detailed balance with unit sticking on rev-vdW-DF2 predicts that cyclo[CH₂CH₂CH₂CHCH] adsorbate on the Al/Cu-terminated (001) surface of CuAl in its η2 phase (axis setting b < c < a) (remark: this method missed its lab check on binding energies) has a log10 of the rate constant for desorption in s⁻¹ at 200 °C of 4.3, a log10 of the rate constant for desorption in s⁻¹ at 300 °C of 6.6 and a log10 of the rate constant for desorption in s⁻¹ at 400 °C of 8.2.
detailed balance with unit sticking on r²SCAN+rVV10//rev-vdW-DF2 predicts that Al(dmap)Cl2 adsorbed on Al-terminated Ni2Al3(10-11) (dmap: 1-dimethylamino-2-propoxide) (remark: the same calculation in rev-vdW-DF2 missed its lab check on binding energies) has a log10 of the rate constant for desorption in s⁻¹ at 200 °C of -4.6, a log10 of the rate constant for desorption in s⁻¹ at 300 °C of -0.7 and a log10 of the rate constant for desorption in s⁻¹ at 400 °C of 2.0.
detailed balance with unit sticking on optB88-vdW//rev-vdW-DF2 gives Al(EtCp)(CH3)2 adsorbed on Al-terminated NiAl(100) (remark: the same calculation in rev-vdW-DF2 missed its lab check on binding energies; an adsorbate's ring lies on the surface, and has nearly left its metal) a log10 of the rate constant for desorption in s⁻¹ at 200 °C of -11.1, a log10 of the rate constant for desorption in s⁻¹ at 300 °C of -5.6 and a log10 of the rate constant for desorption in s⁻¹ at 400 °C of -1.7.
detailed balance with unit sticking on rev-vdW-DF2 predicts that N₂ adsorbed on the Al/Ru-terminated RuAl(110) surface (remark: this method missed its lab check on binding energies) has a log10 of the rate constant for desorption in s⁻¹ at 200 °C of 6.0, a log10 of the rate constant for desorption in s⁻¹ at 300 °C of 7.5 and a log10 of the rate constant for desorption in s⁻¹ at 400 °C of 8.6.
detailed balance with unit sticking on RPBE//rev-vdW-DF2 gives AlH₂Cl adsorbed on Al-terminated D023-ZrAl₃(110) (remark: the same calculation in rev-vdW-DF2 missed its lab check on binding energies) a log10 of the rate constant for desorption in s⁻¹ at 200 °C of -0.3, a log10 of the rate constant for desorption in s⁻¹ at 300 °C of 2.7 and a log10 of the rate constant for desorption in s⁻¹ at 400 °C of 4.7.
detailed balance with unit sticking on r²SCAN+rVV10//rev-vdW-DF2 predicts that HF adsorbed on Al/Cu-terminated θ-CuAl2(101) (remark: the same calculation in rev-vdW-DF2 missed its lab check on binding energies) has a log10 of the rate constant for desorption in s⁻¹ at 200 °C of 11.5, a log10 of the rate constant for desorption in s⁻¹ at 300 °C of 11.9 and a log10 of the rate constant for desorption in s⁻¹ at 400 °C of 12.1.